Simulation summary

gaseous NiCl2(cod)⁺ (doublet, rearranged, cation of: dichloro(1,5-cyclooctadiene)nickel) was studied in ωB97X-D3(BJ), where its d_min(Ni–Cl) equals 2.082 Å and its d_min(Ni–C) equals 1.990 Å.
Within ωB97X-D3(BJ), gaseous NiCl2(thf)⁺ (doublet, in loosely held pieces, cation of: dichloro(tetrahydrofuran)nickel) (remark: DFT may falsely share the charge between the ion's pieces) is found to have a d_min(Ni–Cl) of 2.151 Å and a Ni–O distance of 4.189 Å.
gaseous NiCl2(AsH3)⁻ (doublet, anion of: (arsine)dichloronickel) was studied in ωB97X-D3(BJ), where its distance from the Ni centre to the nearest ligand Cl atom equals 2.225 Å, its center-to-ligand d_max(Ni–Cl) equals 2.253 Å, its Ni–As distance equals 2.320 Å, its smallest As–Ni–Cl valence angle equals 95 deg, its maximum As–Ni–Cl valence angle equals 113 deg and its bond angle ∠(Cl–Ni–Cl) equals 151 deg.
Within ωB97X-D3(BJ), gaseous NiCl2(PH3)⁻ (doublet, anion of: dichloro(phosphine)nickel) is found to have a distance from the Ni centre to the nearest ligand Cl atom of 2.234 Å, a center-to-ligand d_max(Ni–Cl) of 2.255 Å, a Ni–P distance of 2.178 Å, a bond angle ∠(Cl–Ni–Cl) of 146 deg, a smallest Cl–Ni–P valence angle of 100 deg and a maximum Cl–Ni–P valence angle of 114 deg.